Calculated properties

r2SCAN run on GeSiO4 (Cmmm), (100) surface, 15.2 Å film finished: surface energy = 1.4 J/m^2
PET-OMAD-S (machine-learned potential) run on Hf5C2N3 (100) (R-3m, #166), 5.6 Å film finished: surface energy = 3.7 J/m^2
revPBE+D3(BJ) run on orthorhombic zinc germanium dinitride (100) (Pna21, #33), 10.9 Å film (remark: doubtful: it includes the strain energy of another functional's geometry) finished: surface energy = 2.2 J/m^2
r2SCAN run on Ga2NAs (11-20) (P3m1, #156), 5.4 Å film (remark: doubtful: it includes the strain energy of another functional's geometry) finished: surface energy = 0.4 J/m^2
PBE run on ordered Ga0.5Al0.5P (11-20) (P3m1, #156), 7.8 Å film finished: surface energy = 0.7 J/m^2
PBEsol run on TaNbCN (11-20) (R3m, #160), 4.7 Å film finished: surface energy = 3.1 J/m^2
PBE run on ordered Hf0.5Zr0.5N (110) (P4/mmm, #123), 4.5 Å film (remark: doubtful: it includes the strain energy of another functional's geometry) finished: surface energy = 1.4 J/m^2
PBEsol run on SrLa (11-20) (P-6m2, #187), 5.8 Å film finished: surface energy = 0.6 J/m^2
PET-OMAD-S (machine-learned potential) run on WC-type molybdenum mononitride (11-20) (P-6m2, #187), 5.7 Å film finished: surface energy = 2.0 J/m^2
PBE run on SnGeSeTe (11-20) (R3m, #160), 6.3 Å film (remark: doubtful: it includes the strain energy of another functional's geometry) finished: surface energy = 0.3 J/m^2
PBE run on B20 nickel monosilicide (001), 4.5 Å film (remark: doubtful: it includes the strain energy of another functional's geometry) finished: surface energy = 0.9 J/m^2
revPBE run on Mg6SeTe5 (10-10) (P-3m1, #164), 10.7 Å film (remark: doubtful: it includes the strain energy of another functional's geometry) finished: surface energy = 0.5 J/m^2
LDA run on Cd3SeS2 (110) (Cmc21, #36), 6.3 Å film (remark: doubtful: it includes the strain energy of another functional's geometry) finished: surface energy = 0.5 J/m^2
PBE run on ferroelectric sodium nitrite (100), 8.9 Å film (remark: doubtful: it includes the strain energy of another functional's geometry) finished: surface energy = 0.1 J/m^2
PBEsol run on BaZnF4 (Cmc21), (010) surface, 7.3 Å film finished: surface energy = 0.3 J/m^2
SevenNet-0 (machine-learned potential) run on hcp Au (P63/mmc), (0001) surface, 12.2 Å film finished: surface energy = 0.7 J/m^2; vs experiment: Au (fcc, Fm-3m): mean surface energy = 1.4 J/m² (solid surface tension)
PBEsol run on Ga2AlP2Sb (100) (I-4m2, #119), 8.1 Å film (remark: doubtful: it includes the strain energy of another functional's geometry) finished: surface energy = 0.7 J/m^2
PET-MAD-S 1.6 (machine-learned potential) run on Al2CS (11-20) (R-3m, #166), 9.6 Å film finished: surface energy = 1.7 J/m^2
PBE run on reidite (ZrSiO4) (I41/a), (001) surface, 7.8 Å film (remark: doubtful: it includes the strain energy of another functional's geometry) finished: surface energy = 0.8 J/m^2
PET-OMat-S (machine-learned potential) run on AlCu (R-3m), (11-20) surface, 5.6 Å film finished: surface energy = 1.2 J/m^2
PBEsol run on ZrTiO4 (I-4m2), (100) surface, 3.9 Å film (remark: doubtful: it includes the strain energy of another functional's geometry) finished: surface energy = 0.7 J/m^2
LAK run on matlockite PbFCl (100) (P4/nmm, #129), 10.0 Å film (remark: doubtful: it includes the strain energy of another functional's geometry) finished: surface energy = 0.4 J/m^2
PET-OMat-S (machine-learned potential) run on HfSnO4 (010) (Cmmm, #65), 3.5 Å film finished: surface energy = 1.9 J/m^2
PBEsol run on ordered Pt2Ge0.5Si0.5 (100) (C2/m, #12), 13.3 Å film finished: surface energy = 1.4 J/m^2
MACE-MPA-0 (machine-learned potential) run on ordered Hf0.5Ti0.5O2 (100) (Pmma, #51), 7.8 Å film finished: surface energy = 0.7 J/m^2
LDA run on ordered Zr0.5Ti0.5N (11-20) (R-3m, #166), 9.3 Å film (remark: doubtful: it includes the strain energy of another functional's geometry) finished: surface energy = 3.1 J/m^2
r2SCAN run on VReSi4 (100) (C2/m, #12), 19.1 Å film (remark: doubtful: it includes the strain energy of another functional's geometry) finished: surface energy = 2.5 J/m^2
RPBE run on La2AgCuSi2 (P-6m2), (11-20) surface, 8.5 Å film (remark: doubtful: it includes the strain energy of another functional's geometry) finished: surface energy = 1.1 J/m^2
PBE run on cubic titanium disulphide (001) (Fd-3m, #227), 9.6 Å film finished: surface energy = 0.3 J/m^2
PBE run on La3Pb7 (Cmmm), (100) surface, 4.8 Å film (remark: doubtful: it includes the strain energy of another functional's geometry) finished: surface energy = 0.6 J/m^2
MACE-MPA-0 (machine-learned potential) run on antifluorite dipotassium monoxide (110), 6.7 Å film finished: surface energy = 0.3 J/m^2
LDA run on thenardite (disodium sulfate), (001) surface, 12.5 Å film (remark: doubtful: it includes the strain energy of another functional's geometry) finished: surface energy = 0.5 J/m^2